Simulation summary

At the r²SCAN+rVV10 level, SrPd₂Bi₂ [P2₁/m, monoclinic] shows an elastic shear modulus of 17 GPa and a Young's modulus of elasticity of 47 GPa. According to G0W0@r²SCAN, Y₃BiO₆ [R3̄, rhombohedral] (start: r²SCAN) has a smallest vertical quasi-particle gap at the G₀W₀ level with an r²SCAN reference of 4.40 eV and an energy of the minimum direct gap above E_g in r²SCAN-based G₀W₀ of 0.00 eV.